{"formula": "Ba3ZnTe2S3", "sg": "P6_3/m", "xc": "hybrid DFT (HSE06)", "theoretical band gap E_g [eV]": 0.9}
{"formula": "PbMgS2(10-17) slab", "sg": "R-3m", "xc": "DFT (r2SCAN)", "γ_surf [J/m2]": 0.4}